First-principles data

1. hcp metallic silver, initial structure: hcp: PET-MAD-S 1.6 (machine-learned potential) ΔE vs. FCC 7.80 meV atom⁻¹